With r2SCAN+U, we obtain for Mo₂Ca₃Si₃O₁₂ (Ia3̄d) a bulk modulus of 146 GPa.

Calculations on Mo₂Ti₃Si₃C (P6₃/mcm) with r2SCAN yield a bulk modulus of 203 GPa.